When hexagonal Ti5Si3(0001) covered by tetragonal MoO2(100) is calculated with r²SCAN+rVV10, the work of separation is 3.51 J/m², the shortest distance across is 1.90 Å and the contact potential is 2.53 eV. We ran r²SCAN+rVV10 on hexagonal PdTe(10-11) covered by hexagonal TiSe(10-10) and found that its work of separation is 1.18 J/m², its shortest distance across is 2.45 Å and its contact potential is -0.87 eV. When orthorhombic RuSb2(101) covered by orthorhombic Pd2B(010) is calculated with r²SCAN+rVV10 (remark: this method failed a lab check: work of separation), the work of separation is 2.19 J/m². When cubic MgAg(100) covered by cubic Mo3Ga(100) is calculated with r²SCAN+rVV10, the work of separation is 2.72 J/m², the shortest distance across is 2.54 Å and the contact potential is 0.49 eV. When cubic GaN(110) covered by zinc-blende AlSb(110) is calculated with r²SCAN+rVV10, the work of separation is 1.53 J/m², the shortest distance across is 1.91 Å and the interface dipole is 0.45 eV. We ran r²SCAN+rVV10 on I4/mmm In(101) on Fd-3m ZnGa2O4(111) (remark: this method failed a lab check: work of separation) and found that its work of separation is 2.08 J/m². When P63/mmc Nd(0001) on R-3c NdAlO3(0001) is calculated with r²SCAN+rVV10 (remark: this method failed a lab check: work of separation), the work of separation is 2.14 J/m². We ran r²SCAN+rVV10 on trigonal SrMg2N2(0001) covered by cubic ZrO2(111) and found that its work of separation is 1.79 J/m², its shortest distance across is 1.96 Å and its interface dipole is 1.05 eV.